DFT results

- H_i in a supercell of m-HfO2(010) between TiN(001) electrode slabs, 3.1 Å inside the electrode from interface 1, 9.4×10¹³ per cm²: PBEsol (remark: one site in one model; not checked against measurements) formation energy at the electrode's Fermi level (against H2 molecules) 2.08 eV